PET-OMat-S (machine-learned potential) gives rhombohedral AlVC2 (space group R-3m, no. 166) a compression modulus of 231 GPa.
PET-OMAD-S (machine-learned potential) predicts that cubic BeNi (space group Pm-3m, no. 221) has a compression modulus of 178 GPa.